Computed values

Compound  Space group  System  Theory  Remark  Result  lab value
amorphous In2O3  -  O atom (bonded to 4 In; 2.46 Å from the defect) at interstitial H (charge -1; as H on metal; nearest metals In at 1.9 Å, In at 2.0 Å, In at 2.9 Å, In at 3.3 Å and In at 3.4 Å)  r2SCAN  such values missed their lab check; a learned potential made the glass; the structure isn't a minimum in HSE06; usually not the lowest form at this charge  electric quadrupole coupling constant C_Q of the O-17 nucleus 1.82 MHz; quadrupole asymmetry parameter η 0.70  -
BiSbTe₃  P2/m  Ge atom occupying a Sb lattice site, atomically ordered alloy, each species in equilibrium with its pure elemental phase  HSE06  an unsure finite-size correction; not checked against measurements  formation energy (E_F = E_g/2) 0.12 eV; favored charge state for the Fermi level at the gap center -1 e; ΔE_f(q = -1) with the Fermi energy at the VBM 0.44 eV  -
diamond cubic Si  Fd-3m  Au on Si's site next to Bi on Si's site, charge -1, spin 1/2, about C1 symmetry, nucleus: Si with 3 Si at 2.32 Å and 1 Au at 2.35 Å, 4.13 Å from the atom with the most spin  r²SCAN on HSE06 geometries  rough, as it's sensitive to the k-mesh; the isotropic part lacks core polarization  ²⁹Si isotropic hf coupling (A_xx + A_yy + A_zz)/3 23.4 MHz; axial component b of the ²⁹Si hyperfine tensor (A∥ = a + 2b) 0.77 MHz  -
F + SiCl(CH₃)₃ → HF + SiCl(CH₂)(CH₃)₂ (abstraction, gas phase)  -  -  PBE0-D3(BJ)//ωB97X-D3(BJ)  -  enthalpy change from reactants to products at 298 K -135.5 kJ/mol  -
4H-SiC  P63mc  Pd on Si's site, 4H polytype, charge -1, spin 3/2, on the hexagonal site of Si, about C3v symmetry, nucleus: Pd with 4 C at 2.08 to 2.09 Å, part of the defect and with the most spin  DD-PBE0 on HSE06 geometries  -  integrated spin magnetization in the atom's Voronoi volume 0.976 electrons  -
disilicon dinitride oxide  Cmc2₁  Cr atom occupying a Si lattice site, charge 0, spin 1, about C1 symmetry, nucleus: Si with 1 O at 1.62 Å and 3 N at 1.72 Å, 3.06 Å from the atom with the most spin  DD-PBE0 on HSE06 geometries  -  integrated spin magnetization in the atom's Voronoi volume 0.007 electrons  -
slab model of the orthorhombic Pca21 HfO₂ (010) surface (free-standing, 6 cation layers)  -  c-polar, 2×1 surface cell (53 Å²), clean faces, 2 Al_Hf + 1 V_O, in the middle of the film  r²SCAN on r²SCAN+rVV10 geometries  not checked against measurements; the doped film is only metastable  energy of solution with corundum consumed and monoclinic HfO₂ released 0.618 eV per Al  -
Mo_4 cluster on the hydroxylated (1̄11) surface of monoclinic HfO₂ with 2.3 nm⁻² terminal OH and 2.3 nm⁻² bridging OH  -  lowest-energy structure found, unreacted with the surface  PBEsol  the same calculation in r2SCAN+rVV10 missed its lab check; the intact adatom is only metastable; rests on an intact structure that is metastable against reacting with the surface; a cluster reacted with the surface in this method  energy gain per atom on clustering of isolated adatoms (positive if clustering is favourable) 2.33 eV  -
6-layer AbACaCAbABcBAbABcB MoS₂  -  stacking notation starts at the bottom, capitals mark anions  rev-vdW-DF2 with spin-orbit coupling  not checked against measurements  layer-projected weight of the valence band maximum (VBM) on layer 6 from the bottom 5 %; energy of the conduction band bottom at 0.56 of the Γ-to-K line with the top-side vacuum level set to zero -4.677 eV; wavefunction weight on layer 1 from the bottom at the conduction band edge E_c 12 %; wavefunction weight on layer 2 from the bottom at the conduction band edge E_c 37 %; wavefunction weight on layer 3 from the bottom at the conduction band edge E_c 28 %; wavefunction weight on layer 4 from the bottom at the conduction band edge E_c 13 %  -
Si₃H₈* → SiH₃SiH₂* + SiH₃* on Si-terminated Mo₃Si(110) with 3.7 PF₃ nm⁻² preadsorbed  -  periodic surface cell of 1.35 square nanometres  optB88-vdW//rev-vdW-DF2  not checked against measurements; the layer rearranges into a higher form than its reference, and a lower one may exist  reaction energy E_rxn, non-interacting separate adsorbates -0.39 eV  -
molybdenum disilicide  I4/mmm  cleavage along a (001) plane doped with B at Si sites, C11b structure, B sheet of 2.44 nm⁻² or 1 per 4 primitive surface cells, uncharged cell, fracture plane between atomic layers spaced 1.33 Å, Si outermost on each face  r2SCAN  -  largest magnetic moment on any atom after complete rigid separation 0.15 μB  -
amorphous Al₂O₃ with 7.2 OH groups per square nanometer  -  reaction O-H* + TiCl4 → O-TiCl3* + HCl (first ligand exchange), 1.11 nm² simulation cell  rev-vdW-DF2//r²SCAN+rVV10  not checked against measurements; one patch of a glass that a learned potential made; other bonds change too  ΔE_rxn from the separated reactants to the separated products -0.82 eV; ΔE_rxn from the separated reactants to the adsorbed products, prior to desorption -1.04 eV; desorption energy of the volatile product 0.22 eV  -
V_O near the interfaces of a HfO₂/SiO₂ bilayer on Si(001)  -  d = 1.7 Å into a-SiO₂ from the second SiO₂–HfO₂ interface (#3), 2 Si nearest neighbours  HISS  one site in one model; shallow levels aren't counted  energetically favored charge state with E_F at the VBM of silicon 2 e; thermodynamically stable charge state for E_F at the Si CBM 0.00 e  -
HfO₂:Lu (Pca2₁, 6.25% cation-site substitution, 1.56% of O sites vacant for charge balance)  -  epitaxially strained to the (111) plane of the polar phase at 0% biaxial strain, in its own lowest-energy orientation, single Hf₃₀Lu₂O₆₃ SQS  HSE06 on r²SCAN+rVV10 geometries  not checked against measurements  highest occupied level relative to that of the polar Pca2_1 film, aligned at the anions 0.00 eV; ΔE_CBM vs polar Pca21 film (anion alignment) 0.00 eV  -
a-SiO₂ slab with a surface OH concentration of 4.1 per nm²  -  reaction O-H* + O-Ta(NtBu)(NMe2)2* → (O)2Ta(NtBu)(NMe2)* + HNMe2 (later ligand exchange; following O-H* + Ta(NtBu)(NMe2)3 → O-Ta(NtBu)(NMe2)2* + HNMe2; the grafted Ta is bonded to one O of the surface), computational cell spanning 1.45 nm^2  rev-vdW-DF2//r²SCAN+rVV10  not checked against measurements; one patch of a glass that a learned potential made  ΔE_r (to separated products, best site found) 0.27 eV  -
Ni  Fm-3m  (221) surface, unreconstructed, vicinal to (111)  PBEsol  not checked against measurements  work function 4.87 eV  Ni (Fm-3m): work function 4.96 eV (average value)
ZrSiO4  I41/amd  Ce on Zr's site  HSE06  not checked against measurements  ZPL for capture of a valence-band hole (initial charge state -1) 3.62 eV; structural relaxation energy after a defect of charge -1 captures a hole 0.98 eV; average phonon energy for hole capture in charge state -1 88 meV; lower bound on the electron–phonon coupling strength (Huang–Rhys S) for hole capture at defect charge -1 11.1; classical activation barrier to radiationless hole capture at a centre of charge -1 1.79 eV; vertical emission energy for radiative hole capture by the -1 state 2.64 eV  -
rock salt-type Al₀.₇₅Sc₀.₂₅N:Ca,Si (4.17% Ca, 4.17% Si, relative to all cations)  -  fully relaxed, single Al₃₂Sc₁₂Si₂Ca₂N₄₈ SQS  r²SCAN+rVV10  -  ECN of Si 5.9; average bond distance of Si to its bonded neighbors 1.973 angstrom; ECN of N 5.7; average bond distance of N to its bonded neighbors 2.079 angstrom  -
reaction Ru(tmm)(CO)3* → Ru(tmm)(CO)2* + CO* on Al-terminated RuAl(100) precovered with 14.9 Al per nm²  -  1.61 nm² cell, tmm: trimethylenemethane  r²SCAN+rVV10//rev-vdW-DF2  the same calculation in rev-vdW-DF2 missed its lab check on clean surfaces' barriers; the surface itself rearranges; an adsorbed state may be short-lived; the saddle has no imaginary mode on a rigid slab; the layer is metastable  E_TS − E_IS, with the adsorbed reactant as initial state 0.09 eV  -
aqueous conversion of [Ba(C2H7O7P2)(H2O)6]⁺ (dodecahedral, singlet, ligand bound by 2 phosphoryl O, protonated at alcohol O and phosphoryl O ×3) to [Ba(C2H7O7P2)(H2O)7]⁺ (capped square antiprismatic, singlet, ligand bound by 1 alcohol OH and 1 phosphoryl O, protonated at coordinated alcohol O and phosphoryl O ×3)  -  balanced by liquid water; ligand, in any protonation state: 1-hydroxyethane-1,1-diphosphonate  ωB97M-V/SMD//B3LYP-D4 with no outer waters  not checked against measurements  standard Gibbs energy change at 25 °C 23.6 kJ/mol  -
SiH₂-Si bond along an edge of a ten-atom silicon cage with H caps, as on Si(100), under aqueous H₂O₂/NH₃ oxidation  -  3 more explicit waters, c(etchant) = 1 mol/L, etchant preassembled, oxidation in multiple steps  ωB97M-V/SMD//B3LYP-D4  this method missed its lab check; the change with temperature is unreliable  Gibbs free energy of activation ΔG‡ at 80 °C for the greatest climb from the reactants or any previously reached minimum 94.0 kJ/mol; lg(k/s⁻¹) per bond from Eyring theory at 80 °C and c(preassociated etchant) = 1 mol/L -1.0  -
monoclinic HfO₂(001) slab supported on non-crystalline SiO₂  -  Hf atom (bonded to 4 O at 1.95 to 2.24 Å and 1 Hf at 3.16 Å; 1.7 Å from the defect's centre; 1.0 Å into the monoclinic HfO2 from the interface) at an O vacancy (charge -1; spin moment 1 μB; 0.8 Å into the monoclinic HfO2 from the interface) in a stack  r²SCAN ΔSCF on HSE06 geometries  atoms' shifts narrowly missed their lab check; one small model of the interface; the mean of any spin-split line; includes a move of the unpaired electrons, which photoemission may not show; the frozen core made Hf's shifts 21% too large in test molecules  Hf 4f binding energy shift with respect to the average peak position within the monoclinic HfO₂ without the defect -1.57 eV  -
antimonselite (antimony selenide)  -  Ba atom occupying a Sb lattice site, Wyckoff 4c, CN = 6 (Se), d_avg = 2.95 Å  DD-RSH-CAM  this method missed its lab check  (+1/-1) thermodynamic transition level above the valence band edge 0.32 eV; (+1/-1) thermodynamic transition level below the conduction band edge 1.05 eV  -
polar orthorhombic (Pca21) Hf0.25Zr0.75O2 with Y on 6.25% of the cation sites and compensating vacancies on 1.56% of the O sites  -  stress-free, one quasi-random Zr23Hf7Y2O63 cell  r²SCAN+rVV10  -  mean static relative permittivity at constant strain 24.1; ε_aa(0) at fixed strain, a being the long axis 20.6; static dielectric tensor component ε_22 at constant strain 25.2; polar-axis (c) static dielectric constant, strain-clamped 26.4  -